Simulation summary

## Hf(NMe2)4 adsorbed on fluorinated rutile GeO2(110), with 5.6 terminal F and 5.6 bridging F per nm², associative (non-dissociative) adsorption at 0.93 nm⁻²
r2SCAN+rVV10 results
remark: the gap nearly closes, so it's sensitive to the cell and method; a lower structure may have been missed
shortest bond from adsorbate Hf to surface F: 2.18 Å
largest change in Hf-N bond length on adsorption: 0.329 Å

## transition state for F diffusion into the stepped Ir(211) surface, weakest-bound atom of a 5.5 atoms/nm² F adlayer (4 per supercell), between its preferred adsorption site and its preferred subsurface site in the top 2.15 Å, others still adsorbed
rev-vdW-DF2 results
remark: the saddle leads to a state with a displaced host atom
F vib. freq. (fixed host, lower of 2 modes ⊥ to path): 210 cm^-1
frozen-host vibration frequency of the fluorine atom for the harder of its two modes transverse to the path: 277 cm^-1

## (Y, Ta) co-doped monoclinic HfO2 (P21/c) with 6.25% Y and 6.25% Ta on the cation sites, in-plane cell vectors of the polar phase's (001) plane scaled by -2% biaxial strain, own orientation of lowest energy, one special quasi-random Hf28Y2Ta2O64 cell
PBEsol results
remark: not checked against measurements
total energy relative to the ferroelectric orthorhombic (Pca2_1) film: -43.7 meV per formula unit

## an N dangling bond (backed by three Si) near the interface of Si3N4 on Si(111), 5.2 Å into the amorphous Si3N4 from interface 1, total charge 0, reaction: N-H + H′2 → N-H′ + HH′
HSE06 results
remark: one path at one site in one model; more than one step, with one saddle converged; not checked against measurements
saddle-point energy measured from the neutral passivated site and a gas-phase H2 molecule at infinite separation: 2.24 eV

## antipolar orthorhombic (Pbca) ZrO2 with Nd on 6.25% of the cation sites and compensating vacancies on 1.56% of the O sites, clamped to the polar phase's (001) plane at -2% biaxial strain, in its own lowest orientation, one quasi-random Zr30Nd2O63 cell
LDA results
remark: not checked against measurements
shortest edge length of the pseudo-cubic unit cell: 4.938 Å
intermediate-length cell edge in the pseudocubic setting: 5.129 Å
longest pseudocubic lattice parameter: 5.242 Å

## the reaction RhF6* → RhF5* + F* on Si-terminated MnP-type RhSi(011) (axes b < a < c) precovered with 7.6 Cl per nm², 1.58 nm² cell
rev-vdW-DF2 results
remark: this method missed its lab check on clean surfaces' barriers; the layer rearranges into a higher form than its reference, and a lower one may exist
ΔEa,app (covered − clean), with gas-phase reference states: 1.84 eV

## palladium silicide (P-62m, No. 189), B interstitial, minimum-energy position, 2 Si and 3 Pd around B, α-B (rhombohedral) as the reservoir
r2SCAN results
remark: not checked against measurements
dissolution energy neglecting zero-point vibrations: 1.00 eV

## monoclinic ZrO2 (P21/c), La on Zr's site next to Nb on Zr's site, charge -1, spin 1/2, about C1 symmetry, nucleus: Zr with 7 O at 2.06 to 2.27 Å, 3.4 Å from the atom with the most spin
r2SCAN on HSE06 geometries results
remark: hardly checked against measurements for such a metal; the isotropic part lacks core polarization; in a test radical the isotropic part was over 25% off the all-electron value
b(⁹¹Zr) (axial hf coupling, A∥ = a + 2b): -0.44 MHz